Calculated properties

Co2Pt3 [I4/mmm] by r²SCAN => reflectance at 450 nm 65 %, reflectance at 550 nm 67 %, reflectance at 633 nm 69 %, reflectance at 650 nm 69 %
Ac4RhIr2 [C2/m, #12] by r²SCAN => reflectance at 450 nm 45 %, reflectance at 550 nm 46 %, reflectance at 633 nm 45 %, reflectance at 650 nm 45 %
LuTl3 [Pm-3m, #221] by r²SCAN => reflectance at 450 nm 66 %, reflectance at 550 nm 75 %, reflectance at 633 nm 80 %, reflectance at 650 nm 80 %
ZrNi4Ga2Al [R-3m, #166] by r²SCAN => reflectance at 450 nm 43 %, reflectance at 550 nm 54 %, reflectance at 633 nm 52 %, reflectance at 650 nm 52 %
Ta2C [Pnnm, #58] by r²SCAN => reflectance at 450 nm 47 %, reflectance at 550 nm 48 %, reflectance at 633 nm 50 %, reflectance at 650 nm 50 %
Sr2AgGa7 [P-4m2, #115] by r²SCAN => reflectance at 450 nm 57 %, reflectance at 550 nm 60 %, reflectance at 633 nm 57 %, reflectance at 650 nm 57 %
Sc5GaS4 [I4/m, #87] by r²SCAN => reflectance at 450 nm 38 %, reflectance at 550 nm 45 %, reflectance at 633 nm 46 %, reflectance at 650 nm 46 %
Zr2Rh4Zn3 [C2/m, #12] by r²SCAN => reflectance at 450 nm 47 %, reflectance at 550 nm 51 %, reflectance at 633 nm 53 %, reflectance at 650 nm 53 %
Ba2La2Bi2P [I4/mmm, #139] by r2SCAN+rVV10 => reflectance at 450 nm 36 %, reflectance at 550 nm 39 %, reflectance at 633 nm 36 %, reflectance at 650 nm 35 %
Sc2Pt4GaAl [P4/mmm, #123] by r²SCAN => reflectance at 450 nm 30 %, reflectance at 550 nm 47 %, reflectance at 633 nm 74 %, reflectance at 650 nm 76 %
Sc3MgO [Pmmm, #47] by r²SCAN => reflectance at 450 nm 45 %, reflectance at 550 nm 58 %, reflectance at 633 nm 59 %, reflectance at 650 nm 59 %
ScPdGe [P-6m2, #187] by r²SCAN => reflectance at 450 nm 46 %, reflectance at 550 nm 51 %, reflectance at 633 nm 62 %, reflectance at 650 nm 62 %